Computed values

DFT-r2SCAN run on BaRh2GeP (I4mm), (100) surface, 8.0 Å film finished: mean NN distance = 2.509 Å, geometric slab thickness excluding atomic radii = 6.905 Å, shortest interatomic contact = 2.246 Å
DFT-PBEsol run on SmZn2Al2 (I4/mmm), (100) surface, 8.3 Å film (remark: not the ground state) finished: mean NN distance = 2.634 Å, geometric slab thickness excluding atomic radii = 6.365 Å, shortest interatomic contact = 2.399 Å